According to PBEsol ΔSCF on r2SCAN+rVV10 geometries, a surface In atom (bonded to 5 O, and to F of the adsorbate; 1.0 Å below the adsorbate-free surface's top heavy atom; one of 2 alike) beside intact adsorbed MoF6 on (111)-oriented bixbyite In$_{2}$O$_{3}$ with a bare surface (coverage 0.56 per nm²) (remark: its lab check passed, but had no case like this; partly dissociated, with a bond stretched by over 18%; at best metastable, as a reacted form is lower; a bond of the surface opens) has an In 3d5/2 BE shift from the substrate signal of 0.12 eV.